Relaxed structures from a DFT study of interstitial Ag in GaAl7N8 (Cm)

They can include metastable forms and reference structures, such as a clean host or a free molecule. Learned potentials proposed many of the starting structures, and made any amorphous part.

A periodic cell (AgAl28Ga4N32, charge +1), relaxed in r2SCAN with forces of up to 0.21 eV/Å left:
65
Lattice="-5.0094 -6.2314 -5.3961 5.0094 -6.2314 5.3961 -5.0098 -6.2314 5.3975" pbc="T T T"
Al -4.952 -7.788 -2.671
Al -7.529 -9.378 -1.804
N -4.39 -9.378 -1.834
Al -2.499 -9.378 -1.775
N -4.401 -6.242 -1.794
Al -2.502 -6.227 -1.792
N -6.965 -9.379 -0.016
Ga -5.019 -9.378 -0.001
N -1.898 -9.379 0.011
Al -5.039 -6.32 -0.021
N -1.966 -6.232 0.003
N -4.392 -10.958 0.905
Al -7.521 -10.922 0.887
Al -2.505 -10.943 0.872
N 0.614 -10.92 0.889
N -4.392 -7.799 0.905
Al -2.505 -7.815 0.872
N 0.615 -7.838 0.888
Al -2.735 -4.789 0.907
N 0.79 -4.723 0.943
Ag -0.882 -3.14 0.924
N 0.791 -1.57 0.943
N -1.877 -10.997 2.643
Al -0.007 -10.974 2.646
N -1.877 -7.761 2.642
Al -0.007 -7.781 2.643
N -1.918 -14.05 2.672
N -6.907 -10.917 2.688
Al -4.992 -10.919 2.689
Al -4.992 -7.838 2.689
N -1.918 -4.705 2.671
Al 0.055 -4.737 2.723
N -6.905 -14.037 2.776
Al -5.035 -14.036 2.772
Al -2.309 -9.379 3.408
N 0.468 -9.377 3.448
N -4.251 -9.379 3.488
Al 2.393 -9.379 3.518
N -4.416 -15.609 3.597
N -4.39 -12.468 3.564
Al -2.503 -12.498 3.585
N -4.39 -6.289 3.563
Al -2.502 -6.26 3.583
N 0.609 -6.283 3.601
Al 2.507 -6.297 3.604
Al -3.926 -9.38 5.276
N 2.333 -9.378 5.346
Al -5.004 -15.611 5.4
N -1.899 -12.55 5.363
Ga -5.007 -12.462 5.395
N -2.031 -9.379 5.359
Ga 0.137 -9.378 5.363
Ga -5.007 -6.296 5.393
N 3.044 -6.292 5.399
N -1.899 -6.207 5.362
Al -0.03 -6.203 5.372
Al -2.511 -14.068 6.283
Al 2.272 -7.734 6.303
Al -2.295 -11.037 6.362
N 0.399 -11.035 6.358
Al -2.295 -7.721 6.361
N 0.397 -7.719 6.357
N -1.898 -14.072 8.085
Al -0.025 -10.952 8.169
N -1.896 -10.95 8.173

A periodic cell (AgAl28Ga4N32, charge +3, atomic moments summing to 1.6 μB), relaxed in r2SCAN with forces of up to 0.14 eV/Å left:
65
Lattice="-5.0094 -6.2314 -5.3961 5.0094 -6.2314 5.3961 -5.0098 -6.2314 5.3975" pbc="T T T"
Al -4.905 -7.731 -2.599
N -4.386 -9.377 -1.841
Al -2.488 -9.378 -1.78
N -4.388 -6.204 -1.768
Al -2.492 -6.222 -1.802
N -6.962 -9.38 -0.016
Ga -5.02 -9.376 0.008
N -1.896 -9.379 -0.001
Al 0.001 -9.38 0.002
Al -5.044 -6.302 -0.01
N -1.96 -6.238 -0.01
N -2.492 -3.147 -0.036
N -4.388 -10.968 0.891
Al -7.52 -10.922 0.886
Al -2.5 -10.936 0.86
N 0.616 -10.917 0.9
N -4.389 -7.787 0.893
Al -2.501 -7.822 0.859
N 0.617 -7.84 0.898
Al -2.734 -4.819 0.887
N 0.71 -4.711 0.927
N 0.712 -1.583 0.929
Ag -0.832 -3.145 1.263
N -1.895 -14.069 2.648
N -1.868 -10.982 2.639
N -1.868 -7.776 2.638
N -1.895 -4.69 2.649
N -6.925 -14.037 2.747
Al 0.008 -10.953 2.66
N -6.896 -10.926 2.678
Al -4.996 -10.934 2.665
Al -4.996 -7.822 2.668
Al 0.009 -7.802 2.657
Al -5.043 -14.049 2.754
Al 0.103 -4.791 2.794
Al -2.365 -9.378 3.383
N -4.387 -12.484 3.546
N -4.298 -9.379 3.475
N 0.539 -9.377 3.515
Al 2.46 -9.378 3.493
N -4.385 -6.273 3.549
N -4.426 -15.61 3.594
Al -2.547 -15.61 3.622
Al -2.505 -12.477 3.571
Al -2.503 -6.283 3.573
N 0.624 -6.319 3.623
Al 2.521 -6.303 3.594
Al -3.987 -9.379 5.24
N -2.08 -9.379 5.345
Ga -5.026 -12.501 5.37
N -1.917 -12.536 5.355
Ga 0.003 -9.377 5.36
Ga -5.025 -6.258 5.372
N 3.05 -6.286 5.386
N -1.915 -6.22 5.356
Al -0.032 -6.221 5.381
Al -2.509 -14.068 6.281
Al -2.323 -11.024 6.348
N 0.419 -10.991 6.335
N 0.419 -7.763 6.333
Al -2.322 -7.734 6.346
Al 2.275 -7.706 6.282
N -1.887 -14.063 8.073
N -1.915 -10.949 8.143
Al -0.033 -10.941 8.154

A periodic cell (AgAl28Ga4N32, charge -1), relaxed in r2SCAN with forces of up to 0.17 eV/Å left:
65
Lattice="-5.0094 -6.2314 -5.3961 5.0094 -6.2314 5.3961 -5.0098 -6.2314 5.3975" pbc="T T T"
Al -4.933 -7.778 -2.676
N -4.355 -9.347 -1.85
Al -2.355 -3.138 -1.924
Al -7.497 -9.338 -1.792
Al -2.467 -9.34 -1.805
N -4.416 -6.197 -1.806
Al -2.525 -6.188 -1.791
Ga -0.052 -6.226 -0.055
Al -4.966 -12.322 0.019
N -6.948 -9.354 0.003
Ga -5.009 -9.289 -0.03
N -1.868 -9.333 -0.009
N -1.973 -6.207 -0.004
N -1.84 -3.098 -0.02
N 0.622 -7.773 0.836
Al -7.493 -10.921 0.89
Al -2.487 -10.901 0.862
N 0.649 -10.906 0.861
N -4.367 -10.8 0.886
Al -2.502 -7.779 0.869
N -4.38 -7.741 0.879
N 0.518 -4.676 0.928
Al -2.503 -4.644 0.898
N 0.608 -1.57 0.924
N -4.06 -13.451 1.165
Al -5.025 -14.058 2.635
Al 0.003 -10.931 2.629
Al 0.008 -7.77 2.578
N -6.838 -10.95 2.654
Al -4.958 -10.931 2.661
N -1.896 -10.926 2.658
Al -4.969 -7.775 2.651
N -1.883 -7.808 2.668
N -1.897 -4.66 2.711
Al -0.018 -4.641 2.696
N -6.98 -13.964 2.757
N -1.793 -14.034 2.763
N 0.783 -9.376 3.117
Al -2.525 -9.376 3.538
N -4.436 -9.342 3.533
N -4.36 -15.586 3.645
N -4.39 -12.46 3.576
Al -2.507 -12.481 3.572
N -4.317 -6.271 3.553
Al -2.44 -6.248 3.583
N 0.606 -6.187 3.55
Al 2.522 -6.238 3.568
Ag 0.802 -8.453 4.9
N 3.165 -6.175 5.323
Al -4.972 -15.576 5.4
N -1.913 -12.482 5.377
Al -0.003 -12.456 5.379
N -2.275 -9.456 5.359
Al -4.922 -9.349 5.371
N -1.86 -6.253 5.393
Ga -4.945 -6.234 5.352
Al -2.504 -14.026 6.273
Al -2.657 -11.025 6.288
Ga -0.593 -9.54 6.334
Al -2.501 -7.801 6.318
N 0.643 -11.073 6.382
Al 2.721 -7.681 6.364
N -1.842 -13.984 8.042
N -1.898 -10.918 8.067
Al 0.062 -10.937 8.169

A periodic cell (AgAl28Ga4N32, charge -3), relaxed in r2SCAN with forces of up to 0.14 eV/Å left:
65
Lattice="-5.0094 -6.2314 -5.3961 5.0094 -6.2314 5.3961 -5.0098 -6.2314 5.3975" pbc="T T T"
Al -5.05 -7.849 -2.771
N -4.573 -6.259 -1.979
Al -2.726 -6.217 -1.99
N -4.372 -9.295 -1.765
Al -2.492 -9.334 -1.785
Ga -0.677 -5.819 -0.531
N -6.87 -9.396 -0.069
N -2.726 -6.174 -0.145
N -6.939 -12.467 0.013
N -1.987 -12.444 0.026
Ga -4.958 -9.348 0.037
N -1.913 -9.339 0.021
Al -4.749 -6.226 -0.021
Al -0.068 -3.318 -0.04
N -2.008 -3.034 0.017
Ga -0.041 -0.06 -0.007
Al -5.04 -12.45 0.086
Al 0.011 -9.287 0.055
Al -7.591 -10.865 0.845
N 0.549 -10.951 0.855
Al -2.525 -10.887 0.925
Al -2.425 -7.718 0.858
Al -2.575 -4.609 0.876
N 0.558 -1.648 0.853
N -4.407 -10.921 0.951
N -4.409 -7.809 0.998
Ag 0.787 -6.414 1.044
N 0.91 -4.3 1.212
N 1.026 -8.458 1.332
N -6.988 -10.886 2.611
Al -0.036 -10.89 2.642
N -1.91 -14.052 2.684
N -6.944 -14.014 2.671
Al -5.015 -14.002 2.74
N -1.902 -10.869 2.693
N -1.871 -7.796 2.708
N -1.882 -4.663 2.674
Al -5.03 -10.882 2.756
Al 0.021 -7.909 2.822
Al -4.932 -7.779 2.762
Al 0.031 -4.626 2.784
N -4.268 -12.466 3.345
Al -2.504 -15.568 3.587
N -4.397 -15.547 3.648
Al -2.429 -12.463 3.614
N -4.362 -9.324 3.594
Al -2.506 -9.348 3.601
Al 2.48 -9.344 3.583
N -4.324 -6.222 3.589
Al -2.445 -6.23 3.593
Al 2.499 -6.235 3.612
N 0.597 -9.455 3.694
N 0.579 -6.249 3.704
N -1.736 -12.476 5.396
N -1.912 -9.327 5.377
Ga -0.006 -9.341 5.471
Al -2.568 -7.826 6.265
N 0.57 -7.752 6.347
Al 2.45 -7.751 6.321
Al -2.246 -14.112 6.376
Al -2.319 -10.885 6.366
N 0.538 -10.868 6.444
N -1.78 -14.01 8.221
N -1.823 -10.902 8.214
Al 0.032 -10.895 8.204

A periodic cell (AgAl28Ga4N32, charge -3, atomic moments summing to 1.1 μB), relaxed in r2SCAN with forces of up to 0.60 eV/Å left:
65
Lattice="-5.0094 -6.2314 -5.3961 5.0094 -6.2314 5.3961 -5.0098 -6.2314 5.3975" pbc="T T T"
Al -5.005 -7.833 -2.756
N -4.516 -6.241 -1.953
Al -2.632 -6.246 -1.934
Al -2.506 -9.347 -1.797
Al -2.505 -3.129 -1.79
N -4.381 -9.281 -1.723
Ga -0.716 -5.955 -0.626
N -6.922 -9.383 -0.053
N -1.988 -12.457 0.027
N -1.923 -9.339 0.022
Al -0.008 -9.317 0.017
N -2.753 -6.257 -0.032
Al -4.745 -6.242 0.005
Al -0.032 -3.272 0.006
N -1.966 -3.087 0.03
Al -5.03 -12.465 0.081
Ga -5.014 -9.367 0.052
Al -7.579 -10.888 0.834
N 0.561 -1.603 0.848
N -4.415 -10.93 0.944
Al -2.529 -10.902 0.93
N 0.565 -10.92 0.852
Al -2.577 -7.812 0.92
Al -2.549 -4.665 0.906
N -4.486 -7.849 1.036
Ag 0.807 -6.241 1.037
N 0.882 -8.284 1.213
N 0.959 -4.173 1.27
N -6.972 -14.068 2.621
N -6.998 -10.857 2.589
Al 0.007 -10.882 2.646
N -1.857 -14.07 2.682
Al -5.031 -10.931 2.75
N -1.856 -10.858 2.678
N -1.886 -7.8 2.697
N -1.887 -4.665 2.704
Al -5.031 -13.975 2.757
Al 0.011 -7.881 2.798
Al -4.986 -7.802 2.794
Al 0.022 -4.592 2.807
N -4.138 -12.468 3.28
N -4.401 -15.55 3.63
Al -2.511 -15.558 3.586
Al -2.353 -12.465 3.597
N -4.385 -9.359 3.616
Al -2.507 -9.367 3.591
N -4.338 -6.233 3.581
Al -2.456 -6.236 3.594
Al 2.487 -6.236 3.615
N 0.628 -9.418 3.654
N 0.569 -6.241 3.694
N -1.89 -9.321 5.342
N -1.728 -12.469 5.404
Ga 0.016 -9.33 5.444
Ga 4.966 -6.262 5.386
N -1.922 -6.245 5.401
Al -2.569 -7.839 6.247
N 0.586 -7.763 6.345
Al 2.468 -7.774 6.335
Al -2.314 -14.089 6.363
N 0.542 -10.858 6.425
Al -2.278 -10.847 6.371
N -1.836 -14.022 8.209
N -1.813 -10.917 8.225
Al 0.037 -10.894 8.185

A periodic cell (AgAl28Ga4N32, charge -2, atomic moments summing to 0.6 μB), relaxed in r2SCAN with forces of up to 0.34 eV/Å left:
65
Lattice="-5.0094 -6.2314 -5.3961 5.0094 -6.2314 5.3961 -5.0098 -6.2314 5.3975" pbc="T T T"
Al -5.053 -7.837 -2.75
Al -2.709 -6.258 -1.972
N -4.552 -6.254 -1.934
Al -2.499 -9.348 -1.792
Al -2.502 -3.134 -1.782
N -4.381 -9.28 -1.738
Ga -0.66 -5.672 -0.563
N -2.584 -6.249 -0.123
N -1.976 -12.447 0.023
N -6.908 -9.404 -0.04
Ga -4.995 -9.351 0.044
Al 0.014 -9.378 0.026
N -1.895 -9.333 0.018
Al -4.788 -6.243 -0.016
Al -0.038 -3.256 -0.013
N -1.988 -3.045 0.036
Ga -0.032 -0.049 -0.01
Al -5.026 -12.461 0.071
N 0.574 -10.955 0.883
Al -7.565 -10.911 0.856
N -4.398 -10.924 0.939
Al -2.515 -10.892 0.917
Al -2.526 -7.792 0.901
Al -2.547 -4.637 0.895
N 0.566 -1.615 0.871
N -4.437 -7.808 1.001
Ag 0.795 -6.295 1.052
N 0.881 -8.322 1.209
N 0.941 -4.213 1.251
N -6.972 -10.912 2.634
N -6.939 -14.036 2.669
Al -5.02 -14.028 2.709
N -1.918 -14.045 2.7
Al -5.011 -10.873 2.719
N -1.913 -10.884 2.697
Al -0.038 -10.901 2.659
N -1.871 -7.796 2.69
N -1.882 -4.665 2.691
Al 0.019 -7.895 2.801
Al -4.967 -7.78 2.765
Al 0.028 -4.602 2.803
N -4.33 -12.485 3.387
N -4.404 -15.565 3.63
Al -2.511 -15.573 3.594
Al -2.464 -12.469 3.627
N 0.623 -9.441 3.648
N -4.362 -9.317 3.592
Al -2.499 -9.346 3.598
N -4.328 -6.23 3.583
Al -2.445 -6.238 3.595
Al 2.501 -6.242 3.612
N 0.583 -6.248 3.69
N -1.768 -12.477 5.404
N -1.884 -9.321 5.361
Ga 0.025 -9.343 5.439
N -1.915 -6.251 5.406
Al -2.557 -7.835 6.268
N 0.586 -7.759 6.337
Al 2.464 -7.754 6.327
Al -2.321 -14.111 6.361
Al -2.297 -10.855 6.37
N 0.566 -10.895 6.405
N -1.824 -14.035 8.194
N -1.81 -10.915 8.213
Al 0.042 -10.91 8.174

A periodic cell (AgAl28Ga4N32, charge +2, atomic moments summing to 0.8 μB), relaxed in r2SCAN with forces of up to 0.15 eV/Å left:
65
Lattice="-5.0094 -6.2314 -5.3961 5.0094 -6.2314 5.3961 -5.0098 -6.2314 5.3975" pbc="T T T"
Al -4.934 -7.761 -2.65
Al -7.537 -9.378 -1.791
N -4.388 -9.378 -1.844
Al -2.493 -9.378 -1.784
N -4.392 -6.227 -1.785
Al -2.494 -6.229 -1.799
N -6.959 -9.379 -0.016
Ga -5.014 -9.378 -0.001
N -1.895 -9.378 0.001
Al -5.036 -6.314 -0.02
N -1.958 -6.236 -0.004
N -4.385 -10.963 0.901
Al -7.519 -10.922 0.881
Al -2.497 -10.937 0.866
N 0.616 -10.913 0.898
N -4.385 -7.793 0.901
Al -2.498 -7.82 0.866
N 0.617 -7.844 0.897
Al -2.735 -4.822 0.907
N 0.761 -4.728 0.934
N 0.758 -1.567 0.932
Ag -0.89 -3.148 1.091
N -1.872 -10.981 2.646
N -1.871 -7.776 2.646
N -1.913 -14.05 2.667
Al 0.003 -10.965 2.655
N -6.899 -10.924 2.68
Al -4.992 -10.93 2.68
Al -4.993 -7.827 2.679
Al 0.004 -7.79 2.655
Al 0.077 -4.763 2.747
N -1.911 -4.706 2.666
N -6.91 -14.037 2.756
Al -5.034 -14.043 2.762
Al -2.359 -9.378 3.401
N -4.291 -9.378 3.498
N 0.515 -9.378 3.505
Al 2.433 -9.378 3.481
N -4.417 -15.609 3.595
N -4.388 -12.477 3.556
Al -2.502 -12.489 3.581
N -4.387 -6.28 3.554
Al -2.501 -6.269 3.581
N 0.618 -6.297 3.61
Al 2.516 -6.296 3.598
Al -3.97 -9.379 5.28
N 2.425 -9.377 5.335
Al -5.003 -15.61 5.399
Ga -5.006 -12.481 5.387
N -1.897 -12.545 5.36
N -2.062 -9.378 5.355
Ga 0.005 -9.378 5.37
Ga -5.006 -6.275 5.385
N 3.053 -6.289 5.392
N -1.897 -6.212 5.36
Al -0.026 -6.211 5.375
Al -2.509 -14.068 6.277
N 0.418 -11.005 6.339
N 0.418 -7.751 6.338
Al 2.276 -7.703 6.304
Al -2.332 -11.044 6.356
Al -2.333 -7.713 6.354
N -1.891 -14.064 8.076
N -1.9 -10.95 8.153
Al -0.025 -10.944 8.159

A periodic cell (AgAl28Ga4N32, charge +3, atomic moments summing to 1.6 μB), relaxed in r2SCAN with forces of up to 0.14 eV/Å left:
65
Lattice="-5.0094 -6.2314 -5.3961 5.0094 -6.2314 5.3961 -5.0098 -6.2314 5.3975" pbc="T T T"
Al -4.976 -7.792 -2.715
N -4.283 -6.213 -1.858
Al -2.305 -6.199 -1.931
Al -7.492 -9.32 -1.813
N -4.345 -9.32 -1.843
Al -2.457 -9.344 -1.806
Al -2.425 -3.078 -1.838
Al -4.955 -12.411 -0.016
N -1.82 -9.39 -0.026
N -6.912 -9.312 -0.026
Ga -4.967 -9.319 -0.02
Al -3.953 -6.334 0.042
N -2.04 -6.24 -0.01
N -1.872 -3.052 -0.038
Al -7.438 -10.889 0.838
N 0.701 -10.867 0.815
N -4.343 -10.904 0.905
Al -2.463 -10.916 0.852
N 0.565 -7.829 0.909
Al -2.29 -4.562 0.932
N 0.466 -4.597 0.935
N 0.66 -1.568 0.902
Al -2.311 -7.928 0.975
N -4.23 -7.838 0.958
Al 0.144 -10.843 2.533
N -6.87 -10.85 2.641
N -6.883 -14.037 2.662
Al -5.006 -14.036 2.664
N -1.866 -14.001 2.687
N -1.849 -10.915 2.702
Al -4.989 -10.842 2.653
Al -4.965 -7.77 2.676
N -1.825 -7.79 2.744
Al 0.05 -7.753 2.716
N -1.876 -4.649 2.729
Al 0.004 -4.646 2.753
N -4.38 -15.56 3.541
Al -2.664 -12.52 3.478
N -4.522 -12.443 3.513
N 0.686 -9.325 3.529
N -4.345 -6.223 3.515
N -4.385 -9.328 3.59
Al -2.513 -9.309 3.576
Al -2.459 -6.22 3.589
N 0.644 -6.205 3.586
Al 2.546 -6.221 3.574
Ag -0.795 -11.304 4.735
Al -4.947 -15.591 5.326
Ga -4.961 -6.228 5.341
Ga -4.974 -12.454 5.39
N -2.437 -12.463 5.388
N -1.917 -9.382 5.398
Al -4.996 -9.287 5.366
Ga 0.156 -9.164 5.394
N -1.844 -6.232 5.38
N 3.118 -6.215 5.365
Al -2.53 -14.072 6.321
N 0.748 -10.886 6.311
Al -2.471 -7.755 6.284
N 0.69 -7.669 6.329
Al 2.582 -7.742 6.28
Al -2.691 -10.852 6.407
N -1.853 -13.991 8.059
N -1.876 -10.897 8.072
Al 0.026 -10.904 8.082

A periodic cell (AgAl28Ga4N32, charge +3, atomic moments summing to 1.6 μB), relaxed in r2SCAN with forces of up to 0.18 eV/Å left:
65
Lattice="-5.0094 -6.2314 -5.3961 5.0094 -6.2314 5.3961 -5.0098 -6.2314 5.3975" pbc="T T T"
Al -4.981 -7.811 -2.694
Al -7.51 -9.359 -1.809
N -4.357 -9.331 -1.832
Al -2.472 -9.326 -1.773
N -4.42 -6.269 -1.781
Al -2.539 -6.274 -1.791
Al -2.486 -3.097 -1.813
Al -5.01 -12.427 -0.018
N -1.953 -12.446 0.035
N -6.947 -9.347 -0.016
Ga -5 -9.328 -0.008
N -1.896 -9.326 0.022
Al -4.986 -6.249 0.013
N -1.958 -6.222 -0.013
Ga -0.034 -6.233 -0.012
N -2.086 -3.103 0.042
Al -0.224 -3.035 0.104
Al -7.547 -10.908 0.823
N 0.657 -7.791 0.847
N -4.411 -10.914 0.932
Al -2.511 -10.869 0.903
N 0.6 -10.868 0.862
N -4.383 -7.76 0.94
Al -2.49 -7.785 0.916
Al -2.519 -4.709 0.939
N 0.632 -4.595 0.889
N 0.606 -1.588 0.91
Al 0.195 -10.992 2.646
Al -5.244 -10.943 2.58
N -1.753 -7.698 2.649
Al 0.173 -7.609 2.6
N -1.866 -14.067 2.679
N -6.901 -14.011 2.698
Al -5.017 -14.014 2.705
N -7.105 -10.936 2.661
N -1.787 -10.918 2.694
Al -5.077 -7.707 2.661
N -1.878 -4.665 2.696
Al 0.01 -4.621 2.726
N -4.37 -12.392 3.531
N 0.494 -9.304 3.542
Al -1.434 -9.222 3.54
N -4.399 -15.55 3.589
Al -2.384 -12.574 3.579
N -5.046 -9.318 3.587
N -4.362 -6.245 3.56
Al -2.465 -6.231 3.586
Al 2.518 -6.183 3.644
N 0.642 -6.149 3.602
Ag -3.343 -10.397 4.205
Al -5.01 -15.559 5.379
N -1.877 -12.457 5.403
N -1.845 -9.342 5.426
N -1.897 -6.234 5.381
Ga 0.205 -9.349 5.525
Al -2.482 -14.024 6.257
Al -2.506 -7.76 6.298
N 0.596 -7.699 6.337
Al 2.472 -7.738 6.33
N 0.612 -10.975 6.355
Al -2.396 -10.946 6.432
N -1.997 -13.975 8.087
Al 0.037 -10.9 8.144
N -1.848 -10.89 8.17
Ga -0.008 -12.465 10.773

A periodic cell (AgAl28Ga4N32, charge +2, atomic moments summing to 0.8 μB), relaxed in r2SCAN with forces of up to 0.19 eV/Å left:
65
Lattice="-5.0094 -6.2314 -5.3961 5.0094 -6.2314 5.3961 -5.0098 -6.2314 5.3975" pbc="T T T"
Ga -5.033 -6.266 -5.345
Al -5.006 -7.855 -2.696
N -4.427 -6.27 -1.858
Al -2.553 -6.26 -1.863
N -4.389 -9.395 -1.81
Al -2.482 -9.386 -1.766
N -6.923 -12.504 0.05
Al -5.029 -12.466 0.036
N -1.969 -12.473 0.029
N -6.975 -9.364 0.042
Ga -5.035 -9.396 0.033
N -1.905 -9.371 0.038
Al -4.789 -6.357 -0.047
Ga -0.283 -6.411 0.002
N -2.194 -6.3 -0.01
N -2.12 -3.057 -0.031
Al -0.242 -3.028 -0.011
Al -0.006 -9.37 0.057
Al -7.527 -10.938 0.924
Al -2.52 -10.922 0.921
N 0.605 -10.904 0.933
N 0.601 -7.813 0.939
Al -2.426 -4.667 0.938
N 0.594 -1.655 0.929
N -4.408 -10.962 0.955
Al -2.556 -7.881 0.958
N -4.411 -7.844 0.977
N -0.199 -4.641 0.976
N -6.922 -14.059 2.726
N -1.894 -14.077 2.698
Al -5.035 -14.049 2.74
N -6.917 -10.929 2.719
Al -5.027 -10.924 2.718
N -1.917 -10.925 2.714
Al -0.025 -10.934 2.691
Al -5.035 -7.815 2.733
N -1.897 -7.807 2.718
Al -0.008 -7.783 2.713
N -2.053 -4.698 2.801
Al -0.123 -4.693 2.818
N 0.598 -9.367 3.509
Al 2.476 -9.354 3.541
N -4.397 -12.484 3.619
Al -2.42 -12.526 3.56
Al -2.499 -9.351 3.588
N -4.371 -6.322 3.636
N 0.58 -6.234 3.623
Al 2.5 -6.237 3.62
Al -2.525 -15.562 3.66
N -4.402 -15.545 3.674
N -4.45 -9.374 3.651
Al -2.505 -6.303 3.667
Ga 0.185 -9.259 5.34
N -1.73 -12.524 5.386
Ag -3.413 -11.075 5.436
N -1.865 -9.371 5.419
Al -2.491 -14.021 6.32
Al -2.515 -7.834 6.334
Al 2.457 -7.755 6.332
N 0.51 -10.952 6.373
Al -1.393 -10.928 6.44
N 0.585 -7.734 6.374
N -1.917 -14.015 8.107
N -1.755 -10.931 8.217
Al 0.187 -10.934 8.319

A periodic cell (AgAl28Ga4N32, charge +2, atomic moments summing to 0.8 μB), relaxed in r2SCAN with forces of up to 0.13 eV/Å left:
65
Lattice="-5.0094 -6.2314 -5.3961 5.0094 -6.2314 5.3961 -5.0098 -6.2314 5.3975" pbc="T T T"
Al -3.947 -7.882 -2.676
N -4.255 -9.434 -1.817
N -4.289 -6.205 -1.805
Al -2.356 -6.118 -1.766
Al -2.33 -9.51 -1.74
N -6.982 -9.346 -0.055
Ga -5.026 -9.346 -0.051
N -1.891 -9.368 0.044
Al -0.012 -9.347 0.025
Al -5.012 -6.25 -0.044
N -1.967 -6.226 0.032
N -1.929 -3.103 -0.03
Ga -0.046 -6.225 0.056
N 0.749 -1.598 0.829
Al -7.523 -10.897 0.863
N -4.418 -10.938 0.892
Al -2.541 -10.912 0.887
N 0.605 -10.887 0.89
N -4.416 -7.771 0.87
Al -2.528 -7.801 0.89
N 0.615 -7.82 0.896
Al -2.519 -4.655 0.888
N 0.599 -4.625 0.899
Ag -0.9 -13.135 2.102
N -6.921 -10.859 2.644
Al -5.048 -10.855 2.647
Al -5.021 -7.798 2.644
N -2.631 -14.061 2.684
N -7.036 -14.04 2.685
Al -5.017 -14.029 2.68
N -1.925 -10.939 2.695
Al 0.048 -10.847 2.69
N -1.906 -7.805 2.671
Al -0.013 -7.781 2.668
Al 0.001 -4.653 2.672
N -1.906 -4.641 2.672
Al -2.544 -9.346 3.545
N 0.631 -9.318 3.526
Al 2.52 -9.322 3.548
Al 2.468 -6.263 3.528
N -4.365 -6.245 3.468
Al -2.478 -6.229 3.525
N 0.574 -6.228 3.545
Al -2.643 -15.661 3.605
N -4.57 -15.629 3.588
N -4.6 -12.421 3.569
N -4.437 -9.339 3.559
Al -2.736 -12.403 3.669
N -1.928 -12.472 5.349
N -1.972 -9.398 5.328
Ga -0.054 -9.411 5.317
Ga -4.962 -6.206 5.255
N -1.913 -6.182 5.323
Al -0.033 -6.181 5.321
Al -5.01 -9.341 5.365
N 3.016 -6.258 5.351
Al 2.25 -7.851 6.146
Al -2.344 -7.783 6.133
N 0.391 -7.766 6.232
Al -2.507 -14.025 6.265
Al -2.524 -10.922 6.27
N 0.603 -10.941 6.263
N -1.884 -10.977 8.04
Al -0.014 -10.954 8.019
N -1.902 -14.02 8.051

A periodic cell (AgAl28Ga4N32, charge +1), relaxed in r2SCAN with forces of up to 0.22 eV/Å left:
65
Lattice="-5.0094 -6.2314 -5.3961 5.0094 -6.2314 5.3961 -5.0098 -6.2314 5.3975" pbc="T T T"
Al -4.988 -7.804 -2.738
N -4.384 -9.353 -1.871
Al -2.496 -9.35 -1.796
Al -7.502 -9.35 -1.837
N -4.409 -6.234 -1.836
Al -2.512 -6.21 -1.807
Ag -0.865 -2.323 -0.503
Al -5.004 -6.287 -0.054
Ga -9.967 -12.426 -0.005
Al -5.022 -12.404 -0.035
N -6.955 -9.351 -0.038
Ga -5.011 -9.351 -0.041
N -1.888 -9.349 -0.007
N -1.949 -6.197 -0.013
Al -7.498 -10.887 0.872
N -4.394 -10.917 0.9
Al -2.51 -10.901 0.871
N 0.633 -10.859 0.894
N -4.364 -7.776 0.862
Al -2.481 -7.782 0.855
N 0.617 -7.81 0.88
Al -2.629 -4.72 0.919
N 0.799 -1.55 0.94
N 0.803 -4.739 0.961
N -1.892 -10.956 2.642
Al -0.028 -10.955 2.638
Al -4.943 -7.779 2.617
N -1.883 -7.735 2.639
Al -0.014 -7.739 2.635
N -1.887 -4.663 2.65
N -1.902 -14.028 2.659
N -6.914 -10.892 2.679
Al -4.988 -10.892 2.687
Al 0.024 -4.671 2.661
N -6.897 -14.008 2.764
Al -5.031 -14.002 2.765
N -4.236 -9.352 3.52
N 0.425 -9.35 3.453
Al 2.299 -9.394 3.487
Al -2.306 -9.342 3.453
N -4.364 -6.242 3.546
N -4.395 -15.574 3.583
Al -2.489 -12.476 3.573
N -4.379 -12.44 3.556
Al -2.475 -6.212 3.563
N 0.595 -6.231 3.582
Al 2.486 -6.244 3.591
N -1.868 -12.536 5.345
N -1.887 -6.175 5.349
Al -4.996 -15.568 5.38
Ga -4.999 -12.429 5.384
Al -3.912 -9.445 5.439
N -2.02 -9.37 5.39
Ga 0.146 -9.359 5.385
N 2.344 -9.376 5.397
N 3.037 -6.259 5.401
Al -2.508 -14.043 6.255
N 0.454 -11.018 6.343
Al -2.289 -7.684 6.348
Al -2.274 -11.058 6.371
N 0.41 -7.689 6.353
Al 2.289 -7.748 6.366
N -1.912 -14.039 8.064
Al 0.005 -10.912 8.143
N -1.865 -10.922 8.168
